When Pt8AuSn7S8 [P1] is calculated with r²SCAN, the net moment is 0.00 μB/atom.
We ran r2SCAN+U+rVV10 on CrZr2O6 [P-1] and found that its density is 6.36 g/cm³ and its energy above competing phases is 161 meV/atom.
We ran r²SCAN on Ag8GaAl2(1 0 0) [C2/m] and found that its surface energy is 0.99 J/m2.
When Pu2Rh2Bi [P4/mbm] is calculated with r2SCAN+rVV10 (remark: the magnetic order is undecided), the largest atomic moment is 4.58 μB, the magnetisation is 0.00 T, the size of the spin polarisation at Fermi level is 0.00 % and the lead of parallel spins over the best other order is -1 meV per magnetic atom.